Heusler LuAu<sub>2</sub>In, -3% biaxial strain in the (001) plane | r²SCAN | mass density: 14.16 g cm⁻³ | average nearest-neighbor distance: 2.968 Å | d<sub>min</sub>(Au–first shell): 2.968 Å | maximum distance from Au to its first-shell neighbors: 2.968 Å | ε<sub>⊥</sub> (normal to the (001) plane): 5.087 %
tetragonal Nd2HgGeO6 (P4/mmm, tetragonal) | PBEsol | mass density: 8.305 g cm⁻³ | average nearest-neighbor distance: 2.092 Å | lattice constant a: 4.003 Å | c-axis lattice parameter: 8.207 Å | mean distance between the germanium site and the 2 closest atoms: 1.769 Å